Compound  Case  Functional  Remark  Electric quadrupole coupling constant C_Q of the O-17 nucleus [MHz]
a-InGaZnO4 model prepared by cooling at 270 K/ps  O atom (bonded to 2 In, 1 Ga and 1 Zn; 2.78 Å from the defect) at interstitial H (charge -1; as H on metal; nearest metals Zn at 1.7 Å, In at 2.0 Å, Zn at 2.1 Å, Ga at 2.7 Å and Ga at 3.4 Å)  HSE06 on r²SCAN geometries  such values missed their lab check; a learned potential made the glass; usually not the lowest form at this charge  -2.24